Calculated properties

Crystal  Symmetry  Functional  Result  measured
Tm$_{4}$Ir$_{3}$Pt$_{9}$ intermetallic  Pm$\bar{3}$m  DFT (r2SCAN)  density 18.95 g cm⁻³; signed distance to the hull of all other phases (positive above) 49 meV/atom; total DOS at the Fermi energy 0.69 per eV per atom  -
ScIrAl$_{2}$ intermetallic  Cmcm  DFT (r2SCAN)  density 7.03 g cm⁻³; signed distance to the hull of all other phases (positive above) 75 meV/atom; atomisation energy per atom 5.49 eV/atom; total DOS at the Fermi energy 0.56 per eV per atom  -
Mg$_{4}$TeSe$_{3}$  P3m1  r2SCAN+rVV10  density 3.45 g cm⁻³; signed distance to the hull of all other phases (positive above) 32 meV/atom; atomisation energy per atom 3.56 eV/atom  -
cesium palladium aluminum germanide (CsPd$_{2}$AlGe)  P4/nmm  r2SCAN+rVV10  density 5.92 g cm⁻³; signed distance to the hull of all other phases (positive above) 282 meV/atom; atomisation energy per atom 3.84 eV/atom; total DOS at the Fermi energy 0.37 per eV per atom  -
Ba$_{6}$CaZr(BO$_{3}$)$_{6}$  R$\bar{3}$  r2SCAN+rVV10  density 4.84 g cm⁻³; signed distance to the hull of all other phases (positive above) 1 meV/atom; atomisation energy per atom 6.61 eV/atom  -
indium selenide (In$_{2}$Se$_{5}$)  C2/m  r2SCAN+rVV10  density 5.44 g cm⁻³; signed distance to the hull of all other phases (positive above) 55 meV/atom; atomisation energy per atom 3.11 eV/atom  -
CaTi3O7  Pnma  DFT (r2SCAN)  density 3.37 g cm⁻³; signed distance to the hull of all other phases (positive above) 92 meV/atom; atomisation energy per atom 6.57 eV/atom  -
Ta$_{4}$Co$_{3}$Au$_{2}$ intermetallic  I4/mcm  DFT (r2SCAN)  density 15.62 g cm⁻³; signed distance to the hull of all other phases (positive above) 109 meV/atom; atomisation energy per atom 5.93 eV/atom; total DOS at the Fermi energy 0.71 per eV per atom  -
lithium tantalum boride (LiTaB$_{3}$)  R$\bar{3}$m  DFT (r2SCAN)  density 7.08 g cm⁻³; signed distance to the hull of all other phases (positive above) 29 meV/atom; atomisation energy per atom 6.16 eV/atom; total DOS at the Fermi energy 0.21 per eV per atom  -
Ge  P222  r2SCAN+rVV10  density 5.18 g cm⁻³; atomisation energy per atom 3.90 eV/atom; total DOS at the Fermi energy 0.037 per eV per atom  Ge (Fd-3m): cohesive energy = 3.85 eV per atom (experimental); Ge (diamond cubic, Fd-3m): density = 5.35 g/cm³ (given as specific gravity)
calcium gallium nitride (CaGaN)  P4/nmm  r2SCAN+rVV10  density 4.37 g cm⁻³; signed distance to the hull of all other phases (positive above) -11 meV/atom; atomisation energy per atom 4.25 eV/atom; total DOS at the Fermi energy 0.14 per eV per atom  CaGaN (phase not stated): density = 4.268 g/cm³ (tetragonal, X-ray density)
Ni3Ti-type ZrPd$_{3}$  -  DFT (r2SCAN)  density 10.65 g cm⁻³; signed distance to the hull of all other phases (positive above) -140 meV/atom; atomisation energy per atom 5.34 eV/atom; total DOS at the Fermi energy 0.19 per eV per atom  -
TmPt intermetallic  P6$_{3}$/mmc  DFT (r2SCAN)  density 13.53 g cm⁻³; signed distance to the hull of all other phases (positive above) 45 meV/atom; total DOS at the Fermi energy 0.36 per eV per atom  -
Cu$_{5}$SiAsS$_{7}$  P2$_{1}$  DFT (r2SCAN)  density 4.30 g cm⁻³; signed distance to the hull of all other phases (positive above) 43 meV/atom; atomisation energy per atom 3.79 eV/atom  -
AlThF7  P212121  DFT (r2SCAN)  density 5.22 g cm⁻³; signed distance to the hull of all other phases (positive above) 43 meV/atom; atomisation energy per atom 5.89 eV/atom  -
Zr4ON  I41md  DFT (r2SCAN)  density 6.81 g cm⁻³; signed distance to the hull of all other phases (positive above) 20 meV/atom; atomisation energy per atom 6.72 eV/atom; total DOS at the Fermi energy 0.40 per eV per atom  -
Th2CuAl2Si3  P3m1  DFT (r2SCAN)  density 6.72 g cm⁻³; signed distance to the hull of all other phases (positive above) 55 meV/atom; atomisation energy per atom 5.13 eV/atom; total DOS at the Fermi energy 0.28 per eV per atom  -
MgAl$_{6}$As$_{4}$Se$_{4}$  I$\bar{4}$2m  r2SCAN+rVV10  density 3.73 g cm⁻³; signed distance to the hull of all other phases (positive above) 13 meV/atom; atomisation energy per atom 4.00 eV/atom  -
Mg$_{8}$Si$_{7}$PoF$_{48}$  R$\bar{3}$  DFT (r2SCAN)  density 3.39 g cm⁻³; signed distance to the hull of all other phases (positive above) 21 meV/atom; atomisation energy per atom 4.90 eV/atom  -
CoMn4N4  I4/mmm  DFT (r2SCAN)  density 6.52 g cm⁻³; signed distance to the hull of all other phases (positive above) 57 meV/atom; atomisation energy per atom 4.55 eV/atom; total DOS at the Fermi energy 0.32 per eV per atom  -
strontium silver telluride (Sr$_{4}$AgTe$_{5}$)  P3m1  DFT (r2SCAN)  density 4.97 g cm⁻³; atomisation energy per atom 3.69 eV/atom; total DOS at the Fermi energy 0.477 per eV per atom  -
yttrium platinum antimonide (YPtSb)  F$\bar{4}$3m  DFT (r2SCAN)  density 9.44 g cm⁻³; signed distance to the hull of all other phases (positive above) -173 meV/atom; atomisation energy per atom 5.47 eV/atom  -
BeThSiO$_{5}$  P2$_{1}$/c  DFT (r2SCAN)  density 6.22 g cm⁻³; signed distance to the hull of all other phases (positive above) 33 meV/atom; atomisation energy per atom 7.01 eV/atom  -
yttrium zirconium tantalum carbide (Y$_{4}$Zr$_{3}$Ta$_{4}$C$_{8}$)  C2/m  DFT (r2SCAN)  density 7.87 g cm⁻³; signed distance to the hull of all other phases (positive above) 93 meV/atom; atomisation energy per atom 7.28 eV/atom; total DOS at the Fermi energy 0.30 per eV per atom  -